Task: estimate the PBEsol ΔSCF on r2SCAN+rVV10 geometries result for a surface W atom (bonded to 2 O and 10 W, and to O and Ru of the adsorbate; 1.0 Å below the adsorbate-free surface's top heavy atom; W-O 1.98 to 2.17 Å, W-W 2.76 to 3.37 Å, W-adsorbate O 2.13 Å, W-adsorbate Ru 2.59 Å) beside reacted RuO4 (split into O2Ru (on W) and 2 × O (on W)) on W(110), with half a layer of O in threefold hollows (2×1) (coverage 0.88 per nm²) (remark: its lab check passed, but had no case like this; other products may be lower).
Answer: W 4f7/2 core-level binding energy relative to EF (calibrated against one experimental peak) 32.02 eV and EB(W 4f7/2) − EB(substrate W 4f7/2) 0.63 eV